{"formula": "a free-standing (001) film of 6 cation layers cut from monoclinic (P21/c) ZrO2", "case": "2×1 cell, bare, doped with 2 Lu for Zr and 1 O vacancy per 54 Å² cell, dopants in the second cation layer", "xc": "r2SCAN+rVV10", "remark": "this method missed its lab check; includes a move of the O vacancy to the surface; the doped film is only metastable with the dopants in the middle", "Lu segregation energy from the middle of the slab, negative values favourable [eV per Lu]": -0.413}
{"formula": "AlH adsorbed on Al-terminated D023-ZrAl3(110)", "xc": "rev-vdW-DF2", "sum of net atomic Bader charges over the adsorbate [e]": 0.06, "Δφ on adsorption at 1.47 nm² per adsorbate [eV]": 0.09, "upper end of the adsorbate's harmonic vibrational spectrum [cm⁻¹]": 1826}
{"formula": "zinc-blende gallium phosphide", "case": "oxygen–cadmium complex (O_{P}–Cd_{Ga}), charge -1, spin 1/2, about C3v symmetry, nucleus: P with 4 Ga at 2.36 to 2.40 Å, 2.4 Å from the atom with the most spin, mean of 6 alike", "xc": "PBEsol on HSE06 geometries", "remark": "this charge is never the stable one; probably depends on the cell's size; the isotropic part lacks core polarization; in a test radical the isotropic part was over 25% off the all-electron value", "A_iso(³¹P) [MHz]": 49.5, "³¹P anisotropic hyperfine coupling constant b (A∥ = a + 2b) [MHz]": 4.12}
{"formula": "Mo", "sg": "Im-3m", "case": "Mn-C pair (Mn on Mo's site and interstitial C), 108-site supercell", "xc": "DFT-r2SCAN", "remark": "not checked against measurements; the functionals find different magnetic states; this functional magnetizes the host in some of these cells, perhaps spuriously; the interaction reaches far, so further shells and periodic images may matter", "binding energy Eb in the most energetically favorable arrangement identified (positive values indicate attraction) [eV]": 0.744}
{"formula": "amorphous Ga-Zn oxide (Ga:Zn = 1:1)", "case": "Zn atom (bonded to 5 O; to 4 O without the defect; 2.84 Å from the defect) at interstitial H (charge -1; as a hydroxyl; nearest metals Ga at 2.5 Å, Zn at 2.6 Å, Zn at 2.8 Å, Zn at 2.8 Å and Ga at 3.1 Å)", "xc": "HSE06 on r2SCAN geometries", "remark": "such values missed their lab check; a learned potential made the glass; metals trap two of the electrons; includes a lasting rearrangement of the glass; the sign means little, as η is near 1", "⁶⁷Zn NQCC (C_Q) [MHz]": 22.7}
{"formula": "a-In–Ga–Zn–O with cation ratio In:Ga:Zn = 2:1:2", "case": "In atom (with a share of the trapped electrons; neighbours O at 2.08, 2.12 and 2.13 Å; nearest metal Ga at 2.65 Å; 2.03 Å from the defect) at an O vacancy holding one H (charge -1; as H on metal; the missing O was bonded to 1 In, 1 Ga and 1 Zn; nearest metals Ga at 1.5 Å, Zn at 1.9 Å, In at 2.0 Å, Zn at 3.4 Å and Zn at 3.7 Å)", "xc": "DFT-r2SCAN", "remark": "a learned potential made the glass; it may ionize in a larger cell; metals trap two of the electrons, and in HSE06 such forms are almost never as stable as charge +1", "excess s-electron population in the atomic sphere over that of the same atom in the absence of the defect": 0.19}
{"formula": "Ag at the coincidence interface of Mo(110) with Ti(0001)", "case": "one solute atom per 1.05 nm², matched at 15:14 surface cells, rotated by 0.4°, Ti strained by 1.4% and -0.6%", "xc": "RPBE", "remark": "the same calculation in r2SCAN missed its lab check; an idealized interface, with no sites tried inside the Ti; the partner has distorted; a lower, rearranged form isn't counted; the host has moments that may be an artifact", "ΔW_sep per solute atom (Rice-Wang), solute on the Ti fracture surface, negative for embrittlement [eV]": -1.63}
{"formula": "underdense amorphous InGaZnO4 of density 4.75 g/cm³", "case": "In atom (neighbours O at 2.07, 2.11, 2.11, 2.18 and 2.27 Å; nearest metal Zn at 3.28 Å; 3.51 Å from the defect) at an O vacancy holding one H (charge 0; as H on metal; the missing O was bonded to 1 In and 3 Zn; nearest metals Zn at 1.8 Å, Zn at 1.9 Å, In at 2.1 Å, Zn at 2.3 Å and Zn at 3.4 Å)", "xc": "HSE06 on r2SCAN geometries", "remark": "a learned potential made the glass; this form is never the stable one in HSE06", "atomic s spin population ρs in the PAW sphere [electrons]": 0.001, "p component of the local spin magnetization in the PAW sphere [electrons]": 0.000, "d contribution to the atomic spin moment inside the PAW sphere [electrons]": 0.000}